At the r²SCAN level, BaZrCu in P4/nmm, no. 129 shows a formation enthalpy of 0.1 eV atom⁻¹.
According to GGA-PBEsol, Cs₂AgCl in Cmcm, no. 63 has a lowest zone-center optical phonon frequency (negative if imaginary) of 17.22 cm-1.
At the GGA-PBEsol level, MgGeAs₂ in Pna2₁, no. 33 shows a lowest zone-center optical phonon frequency (negative if imaginary) of 49.16 cm-1.
At the HSEsol level, Mg4ZnS3Se2 in R3m shows a computed E_g of 3.2 eV.
According to r²SCAN, Mg₂KInS₄ in I4̄2m, no. 121 has a ρ of 2.726 g/cc, a mean nearest-neighbour (NN) spacing of 2.537 Å, an a-axis lattice constant of 6.531 Å, a cell length c of 9.447 Å and an avg. NN distance at the K site (4 neighbors) of 3.014 Å.
At the HSE level, TaNb₂Au₆ in R3̄m, no. 166 (under an applied pressure of 6 GPa) (remark: without LO-TO splitting) shows a highest-frequency Γ mode without LO–TO splitting of 197 cm-1.
At the HISS+SOC level, fluorite-type PtSn2 in Fm-3m shows a computed E_g of 0.0 eV.
At the HSE level, Ga₅PAs₂Sb₂ in Imm2, no. 44 shows a computed E_g of 0.9 eV.
At the HSE level, CdBe₃S₃Se in Pmm2, no. 25 (-1.5% [100] uniaxial strain) (remark: without LO-TO splitting) shows a highest-frequency Γ mode without LO–TO splitting of 629 cm-1.
According to r²SCAN, InAl₂BSb₄ in P3m1, no. 156 has a computed E_g of 0.0 eV.
According to DFT-LDA, LaRhH6 in R-3m has an effective mass of electrons of 0.51 m₀.
At the B3LYP level, MgZnSn₂O₆ in Imm2, no. 44 shows a VRH shear modulus G of 28.36 GPa, a Young's modulus (Voigt–Reuss–Hill average) of 76.35 GPa, a max. Γ phonon freq. (computed cell) of 747.4 cm-1, a mixing energy relative to ZnSnO₃ and MgSnO₃ in the Amm2 structure of 0.277 meV atom⁻¹, a ν (Hill average) of 0.346 and a polycrystalline P-wave velocity of 5.416 km s⁻¹.
According to GGA-PBEsol, ScAsS₂ in P1, no. 1 (remark: doubtful) has a static ε_r of 17.
At the DFT-LDA level, Ca₂AuSb in I4/mmm, no. 139 shows an average volume per atom of 24 Å³/atom.
According to PET-MAD-S 1.6 (machine-learned potential), cubic perovskite CsMgCl₃ has a bulk modulus B_0 of 35 GPa.
At the DFT-LDA level, rock-salt CaTe in Fm-3m shows a polycrystalline P-wave velocity of 4.199 km s⁻¹, a S-wave velocity of the polycrystalline material of 2.453 km s⁻¹ and a θ_D^el of 260.8 K.
At the GGA-PBEsol level, Li3NbO4 in I4/mmm (at 4.5 GPa) (remark: doubtful) shows an average ε_∞ of 4.984 and an orientationally averaged refractive index in the long-wavelength limit of 2.232.
According to r²SCAN, Ta4WMoRu2 in Amm2 has a D(E) averaged from about 0.2 eV below to about 0.2 eV above E_F of 0.291 states/eV per atom.
According to vdW-DF3-opt2, NaCuC₂ in P4/mmm, no. 123 has an average volume per atom of 17 Å³/atom.
According to HSE, ordered Cd₀.₇₅Zn₀.₂₅Se in R3m, no. 160 (remark: without LO-TO splitting) has a highest-frequency Γ mode without LO–TO splitting of 222 cm-1.
According to HSE, Mg2Ag4Si2Se5S3 in P1 has a computed E_g of 2.1 eV.
At the TM level, TiPtAl₂ in P4/mmm, no. 123 (constrained to the TiNiAl₂ lattice) shows a D(E) averaged from about 0.2 eV below to about 0.2 eV above E_F of 0.322 states/eV per atom and a mean Fermi speed of 4.189 10⁵ m/s.
At the r²SCAN level, V₅Cu in Cmmm, no. 65 shows a formation enthalpy of 0.1 eV atom⁻¹.
At the GGA-PBEsol level, Ag₃AlGa₂O₆ in C2/m, no. 12 (uniaxial ε_[001] = +2%, ε_⊥ = 0) shows a computed minimum direct band gap of 0.988 eV.
At the optB88-vdW level, CaSnS2 in P4/mmm (-1.5% biaxial strain in the (001) plane) shows a ΔE vs. the undeformed cell of 5.337 meV atom⁻¹ and a half-trace of the in-plane stress tensor (compression negative) of -2.449 GPa.
At the GAM level, Ba₂Ca₂SiGeTe₈ in Pm, no. 6 shows a computed E_g of 0.6 eV.
According to HSE, VMoF₆ in R3̄, no. 148 (+1.5% [112̄0] uniaxial strain) has a lowest zone-center optical phonon frequency (negative if imaginary) of 94.96 cm-1.
At the r²SCAN level, HgP₂ in Pna2₁, no. 33 (remark: without LO-TO splitting) shows a highest-frequency Γ mode without LO–TO splitting of 463 cm-1.
At the MACE-MPA-0 (machine-learned potential) level, Cu5In in P2/m shows a max. Γ phonon freq. (computed cell) of 218.0 cm-1.
According to PBE0, ScAlSi₂O₇ in C2, no. 5 (constrained to the LuAlSi₂O₇ lattice) has a computed minimum direct band gap of 7.082 eV.
At the optB86b-vdW level, ordered GaP₀.₈₇₅As₀.₁₂₅ in P3m1, no. 156 (remark: doubtful: it includes the strain energy of another functional's geometry) shows a formation enthalpy of -0.4 eV atom⁻¹.
According to PET-OMat-S (machine-learned potential), HfNiGe in P63mc has a formation enthalpy of -0.7 eV atom⁻¹.